| Formula | Symmetry | Functional | Result |
|---|---|---|---|
| PdRh2Y2 | No. 127 | r²SCAN | average QTAIM atomic volume of Y 14.7 Å³; average QTAIM atomic volume of Rh 22.5 Å³; average QTAIM atomic volume of Pd 23.8 Å³ |
| AlHf4C2O | No. 187 | r²SCAN | average QTAIM atomic volume of Hf 13.1 Å³; average QTAIM atomic volume of Al 23.2 Å³; average QTAIM atomic volume of C 13.3 Å³; average QTAIM atomic volume of O 12.6 Å³ |
| CoSeO3·H2O | No. 14 | r²SCAN+U+rVV10 | average QTAIM atomic volume of Co 9.3 Å³; average QTAIM atomic volume of H 1.7 Å³; average QTAIM atomic volume of Se 15.8 Å³; average QTAIM atomic volume of O 14.2 Å³ |
| C11H11N3O3 | No. 4 | r²SCAN+rVV10 | average QTAIM atomic volume of C 9.8 Å³; average QTAIM atomic volume of H 5.1 Å³; average QTAIM atomic volume of O 16.6 Å³; average QTAIM atomic volume of N 12.6 Å³ |
| BiAlPd2Hf2 | No. 122 | r²SCAN | average QTAIM atomic volume of Hf 15.8 Å³; average QTAIM atomic volume of Pd 27.1 Å³; average QTAIM atomic volume of Al 11.6 Å³; average QTAIM atomic volume of Bi 28.1 Å³ |
| ZnAg2Pd5 | No. 139 | r²SCAN | average QTAIM atomic volume of Pd 16.0 Å³; average QTAIM atomic volume of Ag 15.1 Å³; average QTAIM atomic volume of Zn 12.0 Å³ |
| ordered CaW0.5Mo0.5O3 | No. 14 | r²SCAN+U | average QTAIM atomic volume of Ca 11.5 Å³; average QTAIM atomic volume of W 9.6 Å³; average QTAIM atomic volume of Mo 12.2 Å³; average QTAIM atomic volume of O 12.8 Å³ |
| NpScBa2O6 | No. 225 | r²SCAN+U | average QTAIM atomic volume of Ba 23.1 Å³; average QTAIM atomic volume of Sc 8.3 Å³; average QTAIM atomic volume of Np 14.3 Å³; average QTAIM atomic volume of O 14.0 Å³ |
| ZnMgAgF6 | No. 15 | r²SCAN | average QTAIM atomic volume of Ag 15.6 Å³; average QTAIM atomic volume of Mg 4.4 Å³; average QTAIM atomic volume of Zn 8.6 Å³; average QTAIM atomic volume of F 13.9 Å³ |
| PtLiCsCl6 | No. 149 | r²SCAN+rVV10 | average QTAIM atomic volume of Cs 38.5 Å³; average QTAIM atomic volume of Li 3.5 Å³; average QTAIM atomic volume of Pt 14.2 Å³; average QTAIM atomic volume of Cl 30.1 Å³ |
| TaTi4N4 | No. 87 | r²SCAN | average QTAIM atomic volume of Ti 8.7 Å³; average QTAIM atomic volume of Ta 16.5 Å³; average QTAIM atomic volume of N 11.1 Å³ |
| BaSe | R3m | r²SCAN+rVV10 | average QTAIM atomic volume of Ba 29.0 Å³; average QTAIM atomic volume of Se 43.0 Å³ |
| Au3MgBa2 | No. 69 | r²SCAN | average QTAIM atomic volume of Ba 28.4 Å³; average QTAIM atomic volume of Mg 12.1 Å³; average QTAIM atomic volume of Au 36.1 Å³ |
| CuLaTe2 | No. 14 | r²SCAN+rVV10 | average QTAIM atomic volume of La 23.7 Å³; average QTAIM atomic volume of Cu 16.0 Å³; average QTAIM atomic volume of Te 37.7 Å³ |
| cubic NbNaO3 | - | r²SCAN | average QTAIM atomic volume of Na 8.9 Å³; average QTAIM atomic volume of Nb 8.7 Å³; average QTAIM atomic volume of O 14.6 Å³ |
| C20H16F2Ge | Cc | r²SCAN+rVV10 | average QTAIM atomic volume of Ge 11.9 Å³; average QTAIM atomic volume of C 12.0 Å³; average QTAIM atomic volume of H 6.8 Å³; average QTAIM atomic volume of F 16.2 Å³ |